Calculated properties

RhGe/3C-SiC (001) interface
functional: r2SCAN meta-GGA
interface energy E_int: 1.33 J m-2

Fm-3m Al(111) on Pna21 MgSiN2(100)
functional: r2SCAN+rVV10 with HSE06 band edges
remark: this method failed a lab check: a barrier's change between two metals on one substrate
Ec − EF at the interface: 2.69 eV
EF − Ev at the interface: 2.89 eV

a-ZrO2–crystalline ScZrC2 interface, with 7 O/nm² at the interface
functional: r2SCAN with HSE06 band edges
remark: a learned potential made the glass; doubtful
EF − Ev at the interface: 3.324 eV

orthorhombic Cr3C (010) on top of orthorhombic IrSi (011)
functional: r2SCAN+rVV10
work of separation per unit area: 4.77 J m-2
minimum interfacial distance: 2.22 angstrom
Φ(Cr3C) − Φ(IrSi): -0.18 eV

W (100) [Im-3m] on top of tetragonal Ba4As2O (001)
functional: r2SCAN+rVV10
remark: this method failed a lab check: work of separation
work of separation per unit area: 1.74 J m-2

amorphous La0.7Be0.3O0.82N0.35 on GaSb
functional: r2SCAN meta-GGA
remark: a learned potential made the glass; this method failed its lab check
insulator density: 5.632 g cm⁻³
insulator ε∞: 4.814

ScPd/SiGe (001) interface
functional: r2SCAN meta-GGA
interface energy E_int: 0.33 J m-2

V2Ga5/GaN (000-1) interface
functional: r2SCAN with HSE06 band edges
remark: this method failed its lab check
Ec − EF at the interface: 0.17 eV
EF − Ev at the interface: 2.98 eV

K (110)/Sn-terminated orthorhombic perovskite-type CaSnO3 (010)
functional: r2SCAN+rVV10 with HSE06 band edges
Ec − EF at the interface: 0.37 eV

cubic NdTe (100) on top of orthorhombic LaBO3 (101)
functional: r2SCAN+rVV10
minimum interfacial distance: 2.36 angstrom
interface dipole (ID): 1.50 eV

sulfur substituted for germanium or silicon at the interface between SiO2 and the Si0.75Ge0.25(001) substrate, incorporated dose: 1.66x10^14 at/cm2
functional: r2SCAN meta-GGA
remark: another sort of site lies lower; energies inside the oxide are probably several eV too high; a lone dopant may differ; an idealized interface; this method failed its lab check
substitutional impurity energy on the germanium site in the bulk region of Si0.75Ge0.25, referenced to the principal interface site: 0.96 eV
substitutional impurity energy on the silicon site in the bulk region of Si0.75Ge0.25, referenced to the principal interface site: 1.06 eV
energy difference (Si site in the 3rd atomic plane of Si0.75Ge0.25 minus main interface site): 0.22 eV
energy difference (Ge site in the 3rd atomic plane of Si0.75Ge0.25 minus main interface site): 0.10 eV
E(Si site, 2nd Si0.75Ge0.25 atomic layer) − E(main interface site): 0.00 eV
energy difference ΔE for Si-site substitution in the first Si0.75Ge0.25 atomic layer, measured from the main interface site: 3.85 eV

Cr (110)/wurtzite-type ZnO (11−20)
functional: r2SCAN+rVV10
remark: this method failed a lab check: a work of adhesion's change between two substrates
interface separation energy: 2.45 J m-2
adhesion energy Wad (capped at twice the metal's surface energy): 2.45 J m-2
contact angle (CA): 103 °

film of hexagonal Si3N4 (10-10) on cubic Ge (110)
functional: r2SCAN+rVV10 with HSE06 band edges
valence band offset of Si3N4 with respect to Ge: -2.14 eV
conduction band offset of Si3N4 with respect to Ge: 2.98 eV

hexagonal MoP (10-11) on top of cubic MgCu2 (111)
functional: r2SCAN+rVV10
work of separation per unit area: 3.32 J m-2
minimum interfacial distance: 2.26 angstrom
Φ(MoP) − Φ(MgCu2): -0.22 eV

MoNi3/Si (110) interface
functional: r2SCAN with HSE06 band edges
remark: this method failed its lab check
Ec − EF at the interface: 0.47 eV
EF − Ev at the interface: 0.65 eV

tetragonal Ta4N5 (001) on top of cubic PbSe (100)
functional: r2SCAN+rVV10
remark: this method failed a lab check: work of separation
work of separation per unit area: 1.07 J m-2

Li (110)/Si3N4 (10−10) (β-silicon nitride type)
functional: r2SCAN+rVV10
interface spacing: 1.24 angstrom

Ia-3 Lu2O3(110) on Pm-3m NiAl(110)
functional: r2SCAN+rVV10
remark: this method missed its lab check
bulk static dielectric constant of the film material along the film normal: 11.8
clamped-ion bulk permittivity of the film material in the film thickness direction: 3.94

NbCrN/Cd2SeTe (110) interface
functional: r2SCAN with HSE06 band edges
remark: this method failed its lab check
Ec − EF at the interface: 0.22 eV
EF − Ev at the interface: 0.87 eV

hexagonal Zr (0001)/tetragonal SrWO4 (101) contact
functional: r2SCAN+rVV10 with HSE06 band edges
remark: this method failed a lab check: a barrier's change between two metals on one substrate
Ec − EF at the interface: 0.87 eV
EF − Ev at the interface: 5.08 eV

monoclinic MoO2 (010) on top of cubic CdTe (100)
functional: r2SCAN+rVV10
minimum interfacial distance: 2.22 angstrom
interface dipole (ID): 1.25 eV

TiSi/Si (111) interface, with Sc segregated at the interface
functional: r2SCAN meta-GGA
interface energy E_int: 0.75 J m-2

a-Be0.7Hf0.3O1.3 on an InGaAs2 substrate
functional: r2SCAN meta-GGA
remark: a learned potential made the glass; this method failed its lab check
insulator density: 5.580 g cm⁻³
insulator ε∞: 3.294

rhombohedral AlF3 (0001) on top of hexagonal MoTe2 (0001)
functional: r2SCAN+rVV10
work of separation per unit area: 0.18 J m-2
minimum interfacial distance: 3.19 angstrom
interface dipole (ID): 0.08 eV